Computed values

r2SCAN+rVV10 predicts that NiAs-type VP(10-11) has a surface energy per unit area of 2.39 J/m2.